First-principles data

[PBEsol] α-cristobalite SiO2(101) with 4.9 single silanols per nm², band of the O-H stretch of OH bonded to Hf (one mode per cell) at the reacting site after the step Hf-O-H* + GaMe3 → Hf-O-GaMe2* + CH4 (earlier: HfCl4 binds at O-H and loses Cl as HCl, then H2O replaces the grafted group's Cl with OH, releasing HCl (three times)), 1.6 nm² cell (remark: the product may have lower forms): average bond length for the stretching mode = 0.969 Å